Simulation summary

We ran r2SCAN on Hf₂Li₆N₆Ti (P3̄1m) and found that its calculated density is 6.17 g/cm³, its ΔE vs. competing phases is 22 meV per atom and its E_coh is 5.01 eV per atom.

When PdTe₁₅Zn₁₅ (Pmn2₁) is calculated with r2SCAN, the calculated density is 5.73 g/cm³, the ΔE vs. competing phases is 39 meV per atom and the E_coh is 2.47 eV per atom.

Experiment gives Ag (Fm-3m) a density of 10.5 g/cm³ (pure). When metallic silver (C2/m) is calculated with PBEsol, the calculated density is 9.88 g/cm³, the ΔE vs. competing phases is 72 meV per atom and the N(E_F) is 0.27 per eV per atom.

When Au₄C₆Zr₉ (R3̄m) is calculated with r2SCAN, the calculated density is 9.21 g/cm³, the ΔE vs. competing phases is 16 meV per atom, the E_coh is 6.68 eV per atom and the N(E_F) is 0.43 per eV per atom.